DFT results

layered hexagonal (held flat) GaN with Lu on 8.33% of the cation sites, clamped to the wurtzite phase's (0001) plane at -2% biaxial strain, one quasi-random Ga44Lu4N48 cell
functional: DFT-LDA
remark: not checked against measurements
energy relative to the wurtzite film: 614.1 meV per formula unit

layered hexagonal (held flat) ZnO with Mg on 50% of the cation sites, clamped to the wurtzite phase's (0001) plane at 0% biaxial strain, one quasi-random Zn24Mg24O48 cell
functional: DFT-LDA
remark: not checked against measurements
energy relative to the wurtzite film: 177.2 meV per formula unit

h-BN-like Al0.67Sc0.33N with 8.33% B substitution on the cation sublattice, layers constrained to be planar, pinned to the wurtzite polymorph's (0001) surface mesh, biaxial in-plane strain of -1%, cation disorder from a single Al28Sc16B4N48 SQS
functional: r2SCAN+rVV10
remark: not checked against measurements
energy relative to the wurtzite film: 227.3 meV per formula unit

h-BN-like ZnO with 16.7% Mg substitution on the cation sublattice, layers constrained to be planar, pinned to the wurtzite polymorph's (0001) surface mesh, biaxial in-plane strain of +2%, cation disorder from a single Zn40Mg8O48 SQS
functional: GGA-PBEsol
remark: not checked against measurements
energy relative to the wurtzite film: 130.3 meV per formula unit

layered hexagonal (held flat) GaN with Y on 8.33% of the cation sites, clamped to the wurtzite phase's (0001) plane at +3% biaxial strain, one quasi-random Ga44Y4N48 cell
functional: GGA-PBEsol
remark: not checked against measurements
energy relative to the wurtzite film: 351.9 meV per formula unit

layered hexagonal (held flat) AlN with Sc on 33.3% of the cation sites, clamped to the wurtzite phase's (0001) plane at -3% biaxial strain, one quasi-random Al32Sc16N48 cell
functional: r²SCAN
remark: not checked against measurements
energy relative to the wurtzite film: 476.7 meV per formula unit

h-BN-like AlN with 33.3% In substitution on the cation sublattice, layers constrained to be planar, pinned to the wurtzite polymorph's (0001) surface mesh, biaxial in-plane strain of +1%, cation disorder from a single Al32In16N48 SQS
functional: HSE06 on r2SCAN+rVV10 geometries
remark: not checked against measurements
energy relative to the wurtzite film: 454.2 meV per formula unit

h-BN-like GaN with 25% Sc substitution on the cation sublattice, layers constrained to be planar, pinned to the wurtzite polymorph's (0001) surface mesh, biaxial in-plane strain of +3%, cation disorder from a single Ga36Sc12N48 SQS
functional: HSE06 on r2SCAN+rVV10 geometries
remark: not checked against measurements
energy relative to the wurtzite film: 249.4 meV per formula unit

h-BN-like Al0.67Sc0.33N with 16.7% La substitution on the cation sublattice, layers constrained to be planar, pinned to the wurtzite polymorph's (0001) surface mesh, biaxial in-plane strain of +2%, cation disorder from a single Al24Sc16La8N48 SQS
functional: HSE06 on r2SCAN+rVV10 geometries
remark: not checked against measurements
energy relative to the wurtzite film: 179.4 meV per formula unit

layered hexagonal GaN, held flat, in-plane lattice fixed to that of wurtzite (0001) at +2% biaxial strain
functional: r²SCAN
remark: not checked against measurements
energy relative to the wurtzite film: 486.4 meV per formula unit

h-BN-like GaN with 16.7% Gd substitution on the cation sublattice, layers constrained to be planar, pinned to the wurtzite polymorph's (0001) surface mesh, biaxial in-plane strain of +2%, cation disorder from a single Ga40Gd8N48 SQS
functional: GGA-PBEsol
remark: not checked against measurements
energy relative to the wurtzite film: 350.7 meV per formula unit

h-BN-like Al0.75Sc0.25N with 8.33% Ga substitution on the cation sublattice, layers constrained to be planar, pinned to the wurtzite polymorph's (0001) surface mesh, biaxial in-plane strain of -1%, cation disorder from a single Al32Sc12Ga4N48 SQS
functional: DFT-LDA
remark: not checked against measurements
energy relative to the wurtzite film: 342.1 meV per formula unit

h-BN-like AlN with 41.7% Sc substitution on the cation sublattice, layers constrained to be planar, pinned to the wurtzite polymorph's (0001) surface mesh, biaxial in-plane strain of -1%, cation disorder from a single Al28Sc20N48 SQS
functional: GGA-PBEsol
remark: not checked against measurements
energy relative to the wurtzite film: 182.9 meV per formula unit

h-BN-like Al0.75Sc0.25N with 16.7% Y substitution on the cation sublattice, layers constrained to be planar, pinned to the wurtzite polymorph's (0001) surface mesh, biaxial in-plane strain of -1%, cation disorder from a single Al28Sc12Y8N48 SQS
functional: r²SCAN
remark: not checked against measurements
energy relative to the wurtzite film: 304.4 meV per formula unit

h-BN-like GaN with 41.7% Sc substitution on the cation sublattice, layers constrained to be planar, pinned to the wurtzite polymorph's (0001) surface mesh, biaxial in-plane strain of +2%, cation disorder from a single Ga28Sc20N48 SQS
functional: DFT-LDA
remark: not checked against measurements
energy relative to the wurtzite film: 139.8 meV per formula unit

h-BN-like GaN with 16.7% Sc substitution on the cation sublattice, layers constrained to be planar, pinned to the wurtzite polymorph's (0001) surface mesh, biaxial in-plane strain of -2%, cation disorder from a single Ga40Sc8N48 SQS
functional: HSE06 on r2SCAN+rVV10 geometries
remark: not checked against measurements
energy relative to the wurtzite film: 561.1 meV per formula unit